| crystal | space group | system | functional | remark | result | experiment |
|---|---|---|---|---|---|---|
| orthorhombic TiGeSi | #22 | +1% biaxial strain in the (001) plane | DFT (PBEsol) | - | mean atomic volume 14.9 A^3/atom | - |
| L12 AuCu3 | Pm-3m | +1.5% shear strain between [110] and [001] | DFT (PBEsol) | - | D(E) averaged from about 0.2 eV below to about 0.2 eV above E_F 0.282 states/eV per atom; average v_F 8.333 10⁵ m/s; strain energy per atom 0.653 meV atom⁻¹; stress in shear 1.154 GPa | - |
| NaNCO | R3m | +2.4% uniaxial strain along [0001], other dimensions held | DFT (PBE) | - | total (electronic + ionic) dielectric constant 5.0 | - |
| Ni3S4 | Fd-3m | -1.5% uniaxial strain along [111] | optB88-vdW | - | D(E) averaged from about 0.4 eV below to about 0.4 eV above E_F 0.613 states/eV per atom | - |
| tetragonal LaInSb | #109 | - | DFT (PBE) | - | calculated band gap 0.00 eV | - |
| cubic In3Au | #225 | - | DFT-LDA | - | mean atomic volume 22.1 A^3/atom | - |
| hexagonal AlCu | #187 | +2% uniaxial strain along [1-100], other dimensions held | DFT-LDA | - | calculated band gap 0.00 eV | unstrained AlCu (C2/m): band gap = 0 eV (metallic, no gap) |
| hexagonal MoC | #194 | - | SevenNet-0 (machine-learned potential) | - | ΔH_f -0.10 eV/atom | MoC (phase not stated): formation enthalpy = -8.368 kJ/mol (298 K) |
| orthorhombic TiTaSi2 | #25 | - | DFT (PBE) | doubtful: it includes the strain energy of another functional's geometry | ΔH_f -0.38 eV/atom | - |
| orthorhombic Ba3HfTi2O9 | #25 | - | WC | doubtful: it includes the strain energy of another functional's geometry | ΔH_f -3.42 eV/atom | - |
| orthorhombic InGa2Al2P5 | #44 | -1.2% biaxial strain in the (010) plane | DFT (PBE) | - | calculated band gap 1.33 eV | - |
| β-Si3N4 | - | +2% biaxial strain in the (0001) plane | RPBE | doubtful | harmonic mean of the directional hole effective masses 1.225 m_e | - |